Computed values

Within DFT-LDA, tetragonal GeSe2(110) in I-42d, no. 122 (10.7 Å thick film) is found to have a calculated band gap of 1.34 eV. When bulk GeSe2 (amorphous) is measured, the optical gap is 2.24 eV (298 K, approximate). TiCrP in P-62m was studied in DFT-LDA, where its density of states within about 0.4 eV of the Fermi level equals 0.563 states/eV per atom. Within DFT (PBEsol), the (001) surface plane of lautite (CuAsS) (10.9 Å thick film) is found to have a calculated band gap of 0.00 eV. A neutral O monovacancy (V_O) (site 3 of 3) in orthorhombic ordered Ge0.75Si0.25O2 in Immm, no. 71 (supercell size: 36 atoms) was studied in DFT-LDA, where its calculated widest gap near the Fermi level equals 1.738 eV and its calculated gap between filled and empty levels equals 1.738 eV. Within PET-MAD-S 1.6 (machine-learned potential), B2 HfRu(110) (11.3 Å thick film) is found to have a surface energy of 2.59 J/m². Within DFT (PBEsol), monoclinic SnGeSb2Te5(010) in Cm, no. 8 (9.3 Å thick film) (remark: doubtful: it includes the strain energy of another functional's geometry) is found to have a surface energy of 0.31 J/m². Within DFT (PBE), a neutral P antisite on the Cu site (P_Cu) in monoclinic CuP2 (copper phosphide) in P21/c, no. 14 (supercell size: 24 atoms) is found to have a mean outward shift of the defect site's first shell of neighbours of 0.118 Å and a largest shift of a host atom of 0.302 Å. The (11-20) surface plane of trigonal CaAl2Si2 (calcium aluminum silicide) in P-3m1, no. 164 (8.3 Å thick film) was studied in r2SCAN meta-GGA, where its ionization energy equals 4.07 eV.